Simulation summary

Calculations on an O atom (bonded to 3 In and 1 Zn; 2.53 Å from the defect) at an O vacancy holding one H (charge -1; as H on metal; the missing O was bonded to 3 In and 1 Ga; nearest metals Ga at 1.5 Å, Zn at 1.9 Å, Ga at 2.2 Å, Zn at 3.2 Å and Ga at 3.3 Å) in amorphous InGaZnO4 with HSE06 on r2SCAN geometries (remark: such values missed their lab check; a learned potential made the glass; metals trap two of the electrons, and in HSE06 such forms are almost never as stable as charge +1) yield a ¹⁷O quadrupolar coupling constant C_Q of 3.21 MHz.